Simulation summary

Calculations on H2O adsorbed on 4H-SiC(0001), with one OH on each top Si atom (coverage 1.02 per nm², intact) with r²SCAN+rVV10 (remark: an idealized termination) yield a surface preparation energy (distortion to the adsorption geometry) of 0.26 eV, a molecular deformation energy on adsorption of 0.01 eV, an E_int between the deformed adsorbate and surface of -0.75 eV, a change in nonlocal dispersion energy on adsorption of -0.10 eV, a ΔZPE of adsorption of 0.11 eV and a top harmonic vibrational wavenumber of the adsorbate of 3778 cm⁻¹.

Calculations on F atom loss from gaseous InFCl to form InCl with B2GP-PLYP-D3(BJ)//ωB97X-D3(BJ) (remark: not checked against measurements) yield a bond dissociation energy at 0 K of 2.60 eV.

With transition-state theory on r²SCAN-D4//PBE0-D3(BJ), we obtain for the gas-phase reaction Zn(NHtBu)2 → Zn(NH2)(NHtBu) + Me2C=CH2 (remark: not checked against measurements) a common logarithm of the unimolecular rate coefficient in the high-pressure limit (s⁻¹), 200 °C of -14.9, a common logarithm of the unimolecular rate coefficient in the high-pressure limit (s⁻¹), 300 °C of -9.9 and a common logarithm of the unimolecular rate coefficient in the high-pressure limit (s⁻¹), 400 °C of -6.4.

Calculations on cluster of 5 Co atoms on Ir(111) (most stable flat-lying geometry) with r²SCAN+rVV10 yield a smallest Co-Co separation within the cluster of 2.50 angstrom, a shortest bond length to surface Ir of 2.45 angstrom, an overall charge state of the cluster from Bader charge analysis of 1.47 e, a Hirshfeld-partitioned net spin moment on the supported cluster of 11.1 Bohr magnetons and an E_adh, frozen free-cluster reference (positive = bound) of 12.87 eV.

With r²SCAN ΔSCF, we obtain for a Zn atom (neighbours O at 2.02, 2.04, 2.10 and 2.11 Å; H at 1.76 Å; nearest metal Zn at 2.77 Å; 1.76 Å from the defect) at interstitial H (charge -1; as H on metal; nearest metals Zn at 1.8 Å, In at 2.0 Å, Zn at 2.1 Å, Ga at 3.1 Å and Ga at 3.4 Å) in amorphous InGaZnO4 (cooled at 3 K/ps) (remark: not checked against measurements; a learned potential made the glass; usually not the lowest form at this charge; includes a lasting rearrangement of the glass; without the cell's charged background, about 0.2 eV higher per unit of positive charge) a ΔBE(Zn 2p) relative to the Zn mean in the defect-free film of -0.02 eV.

With harmonic transition-state theory on rev-vdW-DF2, we obtain for the reaction TiCpCl3* + Al(CH3)2Cl* → TiCpCl2* + Al(CH3)2Cl2* on Al-terminated γ-TiAl(110) (remark: this method missed its lab check on barriers; the program warned about an electronic state; a lower minimum lies just before the saddle; only an estimate, as no saddle converged; further bonds break past the saddle) a common logarithm of the rate constant of the forward reaction in s⁻¹ per site, at 200 °C and unit coverages of 9.7, a common logarithm of the rate constant of the forward reaction in s⁻¹ per site, at 300 °C and unit coverages of 9.9 and a common logarithm of the rate constant of the forward reaction in s⁻¹ per site, at 400 °C and unit coverages of 10.1.

Calculations on the reaction AlMe2(OiPr) → AlMe(OiPr)* + Me* (dissociative adsorption) on clean Si(100)-p(2×2) with buckled dimers (A = 1.18 nm² per surface cell) with r²SCAN+rVV10 yield an Al-Si bond length of the newly formed bond in the product of 2.38 angstrom and a C-Si bond length of the newly formed bond in the product of 1.89 angstrom.

Calculations on the reaction O-H* + Ru(PhEt)(Et-chd) → O-Ru(PhEt)(Et-chd·H)* (Ru(PhEt)(Et-chd) = (1-ethyl-1,4-cyclohexadiene)(ethylbenzene)ruthenium) on amorphous SiO2 surface with an OH density of 4.1 nm⁻² (in-plane cell area 1.45 nm², pressure of the gas 10 Pa) with transition-state theory on optB88-vdW//r²SCAN+rVV10 (remark: r2SCAN+rVV10 missed its lab check on sticking probabilities; a higher saddle may lie on the way; a lower path may exist; an approximate top, which may be no true saddle; one patch of a glass that a learned potential made; the adsorbed and transition states count from slightly different forms of the surface; the slab has a lower form) yield an Arrhenius activation energy referenced to the adsorbed state at 250 °C of 0.39 eV, a log k (base 10, k in s⁻¹) for the surface reaction from the adsorbed state at 250 °C of 8.9 and a log10 of forward reaction events per site per second at 250 °C, disregarding the reverse reaction of 4.1.